According to AM05, Ag₂LiNbSe₄ (space group P4̄2m) has a hole eff. mass (directional harmonic avg.) of 0.731 m₀, a polycrystalline shear modulus in the Voigt-Reuss-Hill approximation of 9.02 GPa, a Young's modulus E in the Hill approximation of 23.37 GPa, an elastic tensor component C11 of 53.38 GPa and an elastic tensor component C12 of 11.04 GPa.
According to HLE17, Ag₂CaS₂ (space group I4₁/amd) has a hole eff. mass (directional harmonic avg.) of 1.541 m₀.
At the MVS level, Al₆Si₅ (space group R3̄c) (uniaxial strain ∥ [0001]: +2%) shows a hole eff. mass (directional harmonic avg.) of 0.361 m₀.
According to WC, BrCsF₂ (space group R3̄m) (remark: doubtful) has a hole eff. mass (directional harmonic avg.) of 3.558 m₀.
At the PBEsol level, CrCs₄S₄ (space group I4̄2m) shows a hole eff. mass (directional harmonic avg.) of 2.166 m₀, a maximum spin magnetic moment on a single atom of 1.851 Bohr magnetons, an E_MCA (positive: easy axis, negative: easy plane) of 0.003 meV/atom, a MAE density (easy axis if positive) of 0.014 MJ/m³ and an orbital contribution to the magnetic moment of the most magnetic element of -0.045 Bohr magnetons.
At the LDA level, BeSe₂Zn (space group Pmc2₁) shows a hole eff. mass (directional harmonic avg.) of 0.385 m₀.
According to rev-vdW-DF2, Nb₂O₅ (space group P1̄) (under an applied pressure of 8 GPa) has a hole eff. mass (directional harmonic avg.) of 1.046 m₀.
According to PBEsol, AlCaInSe₄ (space group I4̄) ((100) biaxial strain, ε∥ = +2%, ε⊥ = 0) (remark: doubtful) has a hole eff. mass (directional harmonic avg.) of 1.189 m₀.
At the r2SCAN level, AgAl₂CuTe₄ (space group Aem2) shows a hole eff. mass (directional harmonic avg.) of 0.504 m₀ and an energy difference ΔE with respect to the I4̄ ordered configuration of 39.31 meV/atom.
At the r2SCAN+D3(BJ) level, MgO₄Sn₃ (space group I4mm) (+1.2% [110]/[001] shear strain) shows a hole eff. mass (directional harmonic avg.) of 0.931 m₀, an energy relative to the unstrained structure of 0.164 meV/atom and a τ of 0.204 GPa.
At the r2SCAN level, CaO₆SnTe (space group P312) (under uniaxial strain of +3% in the [11̄00] direction, other dimensions fixed) shows a hole eff. mass (directional harmonic avg.) of 3.539 m₀, an energy relative to the unstrained structure of 8.645 meV/atom and a uniaxial normal stress (compression negative) of 7.185 GPa.
At the PBEsol+D3 level, BaCaCdSb₂ (space group Cmc2₁) shows a hole eff. mass (directional harmonic avg.) of 0.182 m₀.